With r²SCAN, we obtain for a Zn atom (bonded to 4 O at 1.96 to 2.03 Å) in amorphous In-Ga-Zn-O (In:Ga:Zn = 4:2:3) (pristine structure from quench run 5) (remark: such values missed their lab check; a learned potential made the glass) a C_Q (e²qQ/h) of ⁶⁷Zn of -12.9 MHz and an asymmetry parameter of the nuclear quadrupole interaction of 0.65. Calculations on an O atom (bonded to 2 Ga and 1 Zn at 1.85 to 1.94 Å) in amorphous phase of InGaZnO₄ (270 K/ps quench) (pristine structure from quench run 6) with LAK on r2SCAN geometries (remark: such values missed their lab check; a learned potential made the glass) yield a ¹⁷O QCC (C_Q) of 4.86 MHz. Calculations on the reaction PH3(g) + H* → PH2* + H2(g) (exchange with a surface group; the two bonds swap partners) at a surface Ge atom next to Si on H-covered Si(001)-2×1 (2.36 nm² cell) with transition-state theory on r2SCAN+rVV10 (remark: not checked against measurements) yield a log₁₀ of the rate of crossing the barrier from the gas, per free site, in s⁻¹, at p = 1 Torr and T = 400 °C of -11.4, a log₁₀ of the rate of crossing the barrier from the gas, per free site, in s⁻¹, at p = 1 Torr and T = 600 °C of -8.0, a log₁₀ of the rate of crossing the barrier from the gas, per free site, in s⁻¹, at p = 1 Torr and T = 800 °C of -5.8 and a log₁₀ of the rate of crossing the barrier from the gas, per free site, in s⁻¹, at p = 1 Torr and T = 1000 °C of -4.3. Calculations on the polar Pca2₁ phase of Hf₀.₅Zr₀.₅O₂ with 3.12 cat.% Te (zero stress, single Zr₁₆Hf₁₅TeO₆₄ SQS, homogeneous polarization switching via the tetragonal phase) with GGA-PBEsol (remark: not checked against measurements) yield a switching barrier Eb of 65.6 meV per formula unit, an energy of the switched state relative to the initial state, with the dopant sites unchanged of 0.5 meV per formula unit and a ½ΔP on switching, c-axis component of 52.5 μC/cm2.